rev-vdW-DF2//r²SCAN+rVV10 predicts that the reaction C2F3O2* + H2O → CF3COOH + OH* at a full inhibitor layer of CF3COOH (bound by CF3COOH + OH* → C2O2F3* + H2O; 3.4 per nm²) on amorphous SiO2 with 4.1 OH per nm² (1.45 nm² cell) (remark: r2SCAN+rVV10 missed its lab check on layers' densities and losses; an unconfirmed saddle; one patch of a glass that a learned potential made; the slab has a lower form) has an activation barrier (from the adsorbed state) of 0.73 eV and a transition-state energy (relative to the separated reactants) of 0.18 eV.
transition-state theory on HSE06-D3(BJ)//r²SCAN+rVV10 gives the reaction O-H* + CoCp(CO)2 → O-Co(CO)2* + CpH (CoCp(CO)2 = dicarbonyl(cyclopentadienyl)cobalt) on non-crystalline HfO2 with 6.7 surface OH groups per square nanometer (surface cell area 1.19 nm², p = 10 Pa) (remark: r2SCAN+rVV10 missed its lab check on sticking probabilities; one patch of a glass that a learned potential made; other bonds change too; the saddle may be that of another motion; with estimated vibrations) a log10 of the rate constant of the reaction from the adsorbed state in s⁻¹ (250 °C) of -6.9.
rev-vdW-DF2//r²SCAN+rVV10 gives the reaction [C8H20NSi]* + Hf(NMe2)4 → NMe2* + [C8H20NSi]Hf(NMe2)3* (Hf(NMe2)4 = tetrakis(dimethylamido)hafnium) at a full inhibitor layer of (tert-butyl)(dimethylamino)dimethylsilane (bound by SiMe2(tBu)(NMe2) → SiC8H20N* + ½ H2; 2.0 per nm²) on bare tungsten(110) (1.48 nm² of surface per supercell) (remark: not checked against measurements; from a constrained structure, not a true saddle) a transition-state energy (relative to the separated reactants) of 3.62 eV and an activation barrier (from the adsorbed state) of 4.25 eV.
transition-state theory on r²SCAN+rVV10 predicts that the reaction MoO2Cl2 → MoO2Cl* + Cl* at a full inhibitor layer of bis(dimethylamino)dimethylsilane (bound by SiMe2(NMe2)2 → SiC4H12N* + C2H6N*; 1.3 per nm²) on distorted cubic TaN(100), bare (surface cell area 1.54 nm², p = 10 Pa) (remark: not checked against measurements; from a constrained structure, not a true saddle; the ideal slab's distortion is peculiar to this cell; with estimated vibrations) has a log10 of the reverse rate constant in s⁻¹ (400 °C) of 7.9.
transition-state theory on optB88-vdW//r²SCAN+rVV10 predicts that the reaction Ru(tmm)(CO)3 → Ru(tmm)(CO)2* + CO* (Ru(tmm)(CO)3 = tricarbonyl(trimethylenemethane)ruthenium) at a full inhibitor layer of butyltrihydroxysilane (bound by Si(nBu)(OH)3 → SiC4H11O3* + ½ H2; 5.1 per nm²), less one molecule per cell, on bare Ru(0001) (1.57 nm² cell, gas at 10 Pa) (remark: not checked against measurements; from a constrained structure, not a true saddle; the product can fall back, so it assumes a further step that takes 1 s; the reference layer relaxed to a lower form; the top may be a constrained point on the way into the layer; with estimated vibrations) has a log10 of the net rate per site in s⁻¹, ignoring competing reactions (150 °C) of -20.4, a log10 of the net rate per site in s⁻¹, ignoring competing reactions (250 °C) of -19.3 and a log10 of the net rate per site in s⁻¹, ignoring competing reactions (350 °C) of -18.4.
transition-state theory on r²SCAN+rVV10 predicts that the reaction MoO2Cl2 → MoO2Cl* + Cl* at a full inhibitor layer of methanesulfonic acid (bound by MeSO3H → CH3SO3* + ½ H2; 5.6 per nm²) on bare TiN(100) slab (surface cell area 1.78 nm², p = 10 Pa) (remark: not checked against measurements; from a constrained structure, not a true saddle; its electronic state is in doubt; with estimated vibrations) has a log10 of the prefactor of the reaction from the adsorbed state in s⁻¹ (400 °C) of 10.5 and a log10 of the rate constant of the reaction from the adsorbed state in s⁻¹ (400 °C) of -25.9.
r²SCAN+rVV10 predicts that the reaction WCl5 → WCl4* + Cl* on bare molybdenum(110) (1.12 nm² of surface per supercell) (remark: a structure isn't fully relaxed) has a W-Cl distance at the transition state (a bond that the reaction breaks) of 2.82 Å and a lower bound on the transition state's imaginary frequency of 58 cm-1.
RPBE//r²SCAN+rVV10 predicts that H2 adsorbed on a full inhibitor layer of CF3COOH (bound by CF3COOH → C2O2F3* + ½ H2; 6.1 per nm²) on bare Cu(111) (1.48 nm² cell) (remark: r2SCAN+rVV10 missed its lab check on layers' densities and losses) has a molecular adsorption energy (negative if bound) of 0.58 eV.
transition-state theory on r²SCAN+rVV10 gives the reaction Ru(acac)2(CO)2 → C12H13O6Ru* + H* (by C-H scission; Ru(acac)2(CO)2 = bis(acetylacetonato)dicarbonylruthenium) on bare cobalt(0001) (surface cell area 1.47 nm², p = 10 Pa) (remark: this method missed its lab check on sticking probabilities; a higher saddle may lie on the way; an unconfirmed saddle; crowded by its periodic images; from a constrained structure, not a true saddle; the adsorbed molecule has a nearly broken bond) a log10 of the net rate per site in s⁻¹, ignoring competing reactions (150 °C) of 4.1, a log10 of the net rate per site in s⁻¹, ignoring competing reactions (250 °C) of 4.1, a log10 of the net rate per site in s⁻¹, ignoring competing reactions (350 °C) of 4.0 and a log10 of the net rate per site in s⁻¹, ignoring competing reactions (450 °C) of 4.0.
transition-state theory on optB88-vdW//r²SCAN+rVV10 gives the reaction MoF6 → MoF5(Cl)* + F* (in which the surface's Si-Cl bond parts, with what it took from the surface in brackets) on β-Si3N4(0001) with 6.0 Cl and 6.0 NH per nm² (1.50 nm² cell, gas at 10 Pa) (remark: r2SCAN+rVV10 missed its lab check on sticking probabilities) a Arrhenius activation energy of the reaction from the adsorbed state (250 °C) of 1.72 eV, a log10 of the rate constant of the reaction from the adsorbed state in s⁻¹ (250 °C) of -5.7 and a log10 of the reaction probability per collision (250 °C) of -19.0.
transition-state theory on HSE06-D3(BJ)//r²SCAN+rVV10 gives the reaction WF6 → WF5* + F* at a full inhibitor layer of (dimethylamino)trimethylsilane (bound by SiMe3(NMe2) + H* → SiC3H9* + C2H7N; 2.7 per nm²) on non-crystalline Al2O3 with 7.2 surface OH groups per square nanometer (surface cell area 1.11 nm², p = 10 Pa) (remark: not checked against measurements; one patch of a glass that a learned potential made; the slab has a lower form; with estimated vibrations) a log10 of the rate constant of the reaction from the adsorbed state in s⁻¹ (400 °C) of 0.3.
rev-vdW-DF2//r²SCAN+rVV10 predicts that the reaction HfCl4 → HfCl3* + Cl* at a full inhibitor layer of (dimethylamino)trimethylsilane (bound by SiMe3(NMe2) + H* → SiC3H9* + C2H7N; 2.8 per nm²), less one molecule per cell, on wurtzite CoO(0001) with 5.7 bridging OH per nm² (a model of cobalt's native oxide) (1.40 nm² cell) (remark: not checked against measurements; this method nearly closes the oxide's gap) has a transition-state energy (relative to the separated reactants) of -2.75 eV, an activation barrier (from the adsorbed state) of 0.23 eV, a shift of the transition-state energy by the inhibitor (inhibited less uninhibited surface, each at its best site) of -0.40 eV and a reaction energy (from the separated reactants to the adsorbed products) of -3.02 eV.
rev-vdW-DF2//r²SCAN+rVV10 gives the reaction Si-H* + HfCp(NMe2)3 → Si-Hf(NMe2)3* + CpH (HfCp(NMe2)3 = (cyclopentadienyl)tris(dimethylamido)hafnium) on H-passivated Si(110) with a single H bonded to every outermost Si atom (1.25 nm² of surface per supercell) (remark: r2SCAN+rVV10 missed its lab check on barriers) an activation barrier (from the adsorbed state) of 2.16 eV and a transition-state energy (relative to the separated reactants) of 1.57 eV.